Computed values

HfO2 in the polar orthorhombic Pca2_1 structure with S substituted on 1.56% of the anion sites (tetragonal-phase-mediated homogeneous ferroelectric switching, Hf32O63S supercell, zero external stress) was studied in HSE06 on r2SCAN+rVV10 geometries (remark: not checked against measurements; the tetragonal structure is no minimum here, so the path may pass by others), where its polarisation switching barrier equals 92.9 meV per formula unit.

Within r2SCAN+rVV10, wurtzite GaN with Ca on 16.7% of the cation sites and Hf on 16.7% of the cation sites ((0001) film at -2% biaxial strain, one quasi-random Ga32Ca8Hf8N48 cell, uniform polarization reversal through the layered hexagonal structure) (remark: not checked against measurements) is found to have a polarisation switching barrier of 418.0 meV per formula unit, a relative energy of the reversed state (initial state = 0, dopants not redistributed) of -2.8 meV per formula unit and a spontaneous polarization Ps (half the switched charge along c) of 124.3 μC/cm².

HfO2, polar orthorhombic Pca21 structure, O sublattice 3.12% vacant with no charge compensation (film normal (001), -2% biaxial strain, Hf32O62 supercell, collective polarization reversal through the tetragonal phase) was studied in DFT-PBEsol (remark: not checked against measurements), where its polarisation switching barrier equals 76.2 meV per formula unit, its relative energy of the reversed state (initial state = 0, dopants not redistributed) equals 0.0 meV per formula unit and its spontaneous polarization Ps (half the switched charge along c) equals 61.2 μC/cm².

Within DFT (LDA), ZrO2, polar orthorhombic Pca21 structure, O sublattice 1.56% vacant with no charge compensation ((111) film at -2% biaxial strain, Zr32O63 cell, lowest unconstrained path found for polarization reversal in 32 formula units) (remark: not checked against measurements; a path that begins at a vacancy wasn't tried) is found to have a polarisation switching barrier of 25.0 meV per formula unit.

Within DFT-PBEsol, HfO2 (polar orthorhombic Pca2₁) doped with Y on 12.5% of the cation sublattice and charge-balanced by vacancies on 3.12% of O sites ((001) film under -2% biaxial strain, one quasirandom Hf28Y4O62 supercell, lowest of the unconstrained polarization-reversal paths found, 32 f.u. reversed) (remark: not checked against measurements) is found to have a polarisation switching barrier of 35.0 meV per formula unit.